| Formula | Symmetry | System | Theory | Result |
|---|---|---|---|---|
| YCrCo4 | Immm | - | DFT-PBE | lattice constant a 5.005 Å; lattice constant b 7.753 Å; lattice constant c 8.628 Å |
| WSiC2 | I-42d | - | DFT-PBEsol | lattice constant a 4.624 Å; lattice constant c 8.665 Å; density 8.461 g/cm³; mean distance to the nearest neighbour 1.927 Å; shortest distance from Si to its first shell of neighbours 1.890 Å; longest distance from Si to its first shell of neighbours 1.890 Å |
| rhombohedral Cs2SnBr3I3 | R3m, #160 | -2% biaxial strain in the (11-20) plane | DFT-r2SCAN | lattice constant a 8.078 Å; lattice constant c 19.27 Å; density 4.521 g/cm³; mean distance to the nearest neighbour 3.005 Å; shortest distance from Br to its first shell of neighbours 2.636 Å; longest distance from Br to its first shell of neighbours 2.640 Å |
| HfZr3Se8 | P-3m1 | - | PBE+D3(BJ) | lattice constant a 7.469 Å; lattice constant c 6.046 Å; density 6.163 g/cm³; mean distance to the nearest neighbour 2.675 Å; shortest distance from Hf to its first shell of neighbours 2.667 Å; longest distance from Hf to its first shell of neighbours 2.667 Å |
| NiHgSi4 | P4/mmm | at 6 GPa | DFT-PBE | lattice constant a 3.607 Å; lattice constant c 7.464 Å; density 6.354 g/cm³; mean distance to the nearest neighbour 2.431 Å |
| Ti4VCN4 | R3m | +1% uniaxial strain along [0001] | DFT-PBE | lattice constant a 2.989 Å; lattice constant c 37.03 Å; density 5.398 g/cm³; mean distance to the nearest neighbour 2.109 Å; shortest distance from C to its first shell of neighbours 2.073 Å; longest distance from C to its first shell of neighbours 2.123 Å |
| monoclinic Ta2NbC3 | C2/m, #12 | +2.4% uniaxial strain along [001] | DFT-PBE | lattice constant a 16.37 Å; lattice constant b 3.150 Å; lattice constant c 5.616 Å; density 11.96 g/cm³; mean distance to the nearest neighbour 2.236 Å; shortest distance from Ta to its first shell of neighbours 2.229 Å |
| monoclinic ordered Sc0.625Al0.375N | Pm, #6 | -2.4% biaxial strain in the (001) plane | DFT-PBE | lattice constant a 5.232 Å; lattice constant b 3.015 Å; lattice constant c 10.30 Å; density 4.331 g/cm³; mean distance to the nearest neighbour 2.115 Å; shortest distance from Al to its first shell of neighbours 2.025 Å |